DFT results

formula & case & functional & remark & result \\
\hline
SiCl adsorbed on Ir(111) & simulation cell of 1.03 nm² in the surface plane & RPBE//rev-vdW-DF2 & - & mean formation energy per adsorbate (1.0 per nm², against SiH4(g), HCl(g) and H2(g)) -2.50 eV; mean formation energy per adsorbate (1.9 per nm², against SiH4(g), HCl(g) and H2(g)) -2.46 eV; mean formation energy per adsorbate (2.9 per nm², against SiH4(g), HCl(g) and H2(g)) -2.42 eV; mean formation energy per adsorbate (3.9 per nm², against SiH4(g), HCl(g) and H2(g)) -2.37 eV; mean formation energy per adsorbate (4.8 per nm², against SiH4(g), HCl(g) and H2(g)) -2.33 eV; mean formation energy per adsorbate (6.8 per nm², against SiH4(g), HCl(g) and H2(g)) -2.19 eV \\
amorphous SiO$_2$ surface with an OH density of 4.1 nm⁻² & TiI4 adsorbed, lateral cell area: 1.45 nm² & rev-vdW-DF2//r2SCAN+rVV10 & not checked against measurements; one patch of a glass that a learned potential made; the slab has a lower form & molecular adsorption energy (negative if bound) -0.57 eV \\